Calculated properties

## Mo1 Nb1 O6 Sr2 (space group I4/m, no. 87)
HSE06+D3 results
formation energy per atom: -2.8 eV atom⁻¹

## Br2 Mo1 N2 (space group C2/m, no. 12)
rev-vdW-DF2 results
formation energy per atom: -0.4 eV atom⁻¹

## Tl2CdO2 (space group R-3m)
r²SCAN+rVV10 results
formation energy per atom: -0.9 eV atom⁻¹

## Ba2Sr2Co2Fe2O9 (space group P4/mmm)
r2SCAN meta-GGA results
formation energy per atom: -2.2 eV atom⁻¹